Calculated properties

Ta3VB8 (P6/mmm, hexagonal) / r2SCAN / atomic volume 9 Å³/atom
Rb4YPu3O12 (Immm, orthorhombic) / r2SCAN+U / atomic volume 16 Å³/atom
TiTa5C4 (C2/m, monoclinic) / r2SCAN / atomic volume 13 Å³/atom
Ca2LaAg9 (R-3m, rhombohedral) / r2SCAN / atomic volume 22 Å³/atom
Rb4Bi3SbSe8 (R-3m, rhombohedral) / r2SCAN+rVV10 / atomic volume 31 Å³/atom
AgAu8Zn2 (C2/m, monoclinic) / r2SCAN / atomic volume 17 Å³/atom
VNi12Sn3 (P4/mmm, tetragonal) / r2SCAN / atomic volume 12 Å³/atom
Na2Cr2TiS6 (C2/m, monoclinic) / r2SCAN / atomic volume 19 Å³/atom
La3CoZn (C2/m, monoclinic) / r2SCAN / atomic volume 27 Å³/atom
Sc6Zr2O (C2/m) / r2SCAN / atomic volume 21 Å³/atom
Rb2CuFeCl6 (Fm-3m, cubic) / r2SCAN+U / atomic volume 24 Å³/atom
GeIrSe (P21, monoclinic) / r2SCAN / atomic volume 18 Å³/atom
Sr2CaSi2 (P4/mbm, tetragonal) / r2SCAN / atomic volume 30 Å³/atom
MgPt4Cu3 (Pmma, orthorhombic) / r2SCAN / atomic volume 14 Å³/atom
C12H14ClN4O7Re (P-1, triclinic) / r2SCAN+rVV10 / atomic volume 11 Å³/atom
ordered Rb0.5Na0.5PbI3 (R3, rhombohedral) / r2SCAN+rVV10 / atomic volume 44 Å³/atom
Cs3Sc3ZrS8 (R-3m) / r2SCAN+rVV10 / atomic volume 27 Å³/atom
RbNaCuBr4 (P-1, triclinic) / r2SCAN+rVV10 / atomic volume 30 Å³/atom
ZnAl2Te2Se2 (P1, triclinic) / r2SCAN+rVV10 / atomic volume 27 Å³/atom
BaRh2Ge2 (Fddd, orthorhombic) / r2SCAN / atomic volume 22 Å³/atom
NpPuO6 (P-1, triclinic) / r2SCAN+rVV10 / atomic volume 13 Å³/atom
Ni3Pt2Cu3 (Pmmm, orthorhombic) / r2SCAN / atomic volume 12 Å³/atom
Al(IO3)3 (P63, hexagonal) / r2SCAN / atomic volume 14 Å³/atom
C10H16Cl2N4O3 (P-1, triclinic) / r2SCAN+rVV10 / atomic volume 10 Å³/atom